First-principles data

* Me2O adsorbed on bare Cu(111), undissociated, 1.14 molecules/nm²: r2SCAN+rVV10 shortest bond length between an O atom of the adsorbate and an Cu atom of the surface 2.21 Å, largest C-O bond length change, adsorbed minus free molecule 0.018 Å